| Compound | System | Theory | Remark | Result |
|---|---|---|---|---|
| reaction Co(iPr-dad)2* → Co(CH3CH(CH3)NCHCNCH(CH3)CH3)(iPr-dad)* + H* on Si-terminated CoSi2(111) precovered with 5.4 Cl per nm² | 1.49 nm² cell, iPr-dad: 1,4-diisopropyl-1,4-diazabutadiene | RPBE//rev-vdW-DF2 | the barrier may be too high, as the path starts above the reactants' lowest state | energy of the transition state less that on the clean surface, both relative to the gas -0.14 eV |
| the transition state of the gas-phase oxidative addition Rh(Me-amd)(CO)2 + HBr → RhH(Me-amd)Br(CO)2 | singlet path; Me-amd: N,N'-dimethylacetamidinate | ωB97X-D3(BJ) | - | magnitude of the imaginary frequency 459 cm-1; total Hirshfeld charge on the first reactant's atoms 0.25 e |
| orthorhombic Hf0.5Zr0.5O2(100) on amorphous SiO2 | O vacancy with added N (charge +3; spin moment 2 μB; 0.1 Å into the orthorhombic Hf0.5Zr0.5O2 from the interface; nearest its centre are N at 0.0 Å, O at 1.2 Å and Hf at 2.2 Å) in a stack | PBEsol on HSE06 geometries | atoms' shifts narrowly missed their lab check; one small model of the interface; the alloy is an ordered stand-in; includes a wider rearrangement of the stack; atoms move off their sites | initial-state O 1s binding-energy shift caused by the defect (one atom 1.2 Å from the defect's centre) 3.77 eV; initial-state Hf 4f binding-energy shift caused by the defect (one atom 2.2 Å from the defect's centre) 0.75 eV; initial-state Zr 3d binding-energy shift caused by the defect (one atom 2.5 Å from the defect's centre) 0.80 eV; initial-state O 1s binding-energy shift caused by the defect (one atom 2.6 Å from the defect's centre) 0.90 eV; initial-state O 1s binding-energy shift caused by the defect (one atom 2.7 Å from the defect's centre) 0.80 eV; initial-state O 1s binding-energy shift caused by the defect (one atom 2.8 Å from the defect's centre) 1.41 eV |
| bilayer of boron phosphide on MoSSe (Se-Mo-S from the bottom) with its upper layer shifted 5/6 of the cell's long diagonal from AbA Ab stacking | sites lettered from the bottom, anions in capitals, strained to a common lattice, AbA Bc is at 1/3 | r2SCAN+rVV10 | not checked against measurements | energy relative to AbA Bc stacking 37.28 meV per unit cell; interlayer spacing between the facing atomic planes 3.621 Å; electrostatic potential step (vacuum above minus below) -592.8 mV |
| surface reaction ZrF4* + AlI3* → AlFI3* + ZrF3* on Al-terminated D0_23-ZrAl3(110) | - | r2SCAN+rVV10//rev-vdW-DF2 | this method puts whole depositions too far uphill | reaction energy (each species adsorbed separately) 1.48 eV |
| fluorinated wurtzite ZnO(10-10), with 11.9 F per nm² | ligand transfer F* + PCl3 → Cl* + PFCl2, which hands Cl to a top Zn atom (originally bonded to 4 F and 1 O), 1.34 nm² cell | rev-vdW-DF2//r2SCAN+rVV10 | not checked against measurements; the product has a lower form; the surface is metastable, as it has a lower form | reaction energy (from the separated reactants to the separated products) 0.12 eV; desorption energy of the gaseous product 0.48 eV |
| single interstitial Co atom in a-In2O3 | average of the lowest-energy sites of the cells | r2SCAN meta-GGA | not checked against measurements; a learned potential made the glass; charge or spin leaves the guest in some cells; a charge between them is left out, as it didn't stay on the guest; inside a band | transition level above valence band (+3/-1) 1.42 eV |
| adsorbate-free InAs(110) | reaction GaCl(g) → GaCl* (adsorption of a growth species), A = 1.57 nm² per surface cell | ωB97M-V//r2SCAN+rVV10 | not checked against measurements | adsorption energy (negative if bound) -1.15 eV |
| monoclinic gallium oxide | pair made of the oxygen vacancy and aluminum at the gallium position (V_O–Al_Ga), 3 Ga around the O site (mean 1.91 Å) and 6 O around the Ga site (mean 2.00 Å), M = 0 μ_B for charge +2, 1 μ_B for charge +1, charge +2 in its metastable form | r2SCAN meta-GGA | one charge is never the lowest (negative U); the pair isn't bound at some charges; one vibration describes it poorly; such values missed their lab check | Huang Rhys factor (charge +2, from the geometry of charge +1) 89; effective phonon energy (charge +2, along the +2/+1 configuration coordinate) 17 meV; effective phonon energy (charge +1, along the +2/+1 configuration coordinate) 22 meV |
| a-In–Ga–Zn–O with cation ratio In:Ga:Zn = 1:3:2 | O atom (bonded to 1 Ga and 3 Zn; 3.22 Å from the defect) at interstitial H (charge -1; as a hydroxyl; nearest metals Ga at 2.5 Å, Zn at 2.5 Å, Zn at 2.6 Å, Ga at 2.7 Å and In at 2.9 Å) | r2SCAN meta-GGA | not checked against measurements; a learned potential made the glass; metals trap two of the electrons, and in HSE06 such forms are almost never as stable as charge +1; includes a lasting rearrangement of the glass; without the cell's charged background, about 0.2 eV higher per unit of positive charge; with the core hole its sign may differ | initial-state O 1s binding-energy shift (relative to its element's mean in the defect-free film) 0.00 eV; initial-state O 1s binding-energy shift (relative to the same atom without the defect) -0.01 eV |
| Al2SiO5 on GaN(0001) | N atom (bonded to 1 Ge at 1.92 Å and 3 Ga at 1.96 to 2.02 Å; bonded to the added Ge; 1.5 Å into the GaN from the interface at the Ga face (0001) of GaN) at a Ga dangling bond (backed by three N) with Ge in place of the Ga (charge +1; spin moment 1 μB; 0.9 Å into the GaN from the interface at the Ga face (0001) of GaN) in a stack | PBEsol ΔSCF on HSE06 geometries | atoms' shifts narrowly missed their lab check; one small model of the interface | initial-state part of the N 1s shift (relative to the same atom without the defect) 1.15 eV; final-state (screening) part of the N 1s shift (relative to the same atom without the defect) -0.23 eV |
| pristine TiN(100) | ordered monolayer of the thiol C7H8S (R-SH → RS* + ½ H2, R = benzyl) | BEEF-vdW on rev-vdW-DF2 geometries | this kind of calculation missed its lab check | packing density with the lowest energy per molecule (out of 3.2, 3.74 and 4.48) 3.20 molecules/nm² |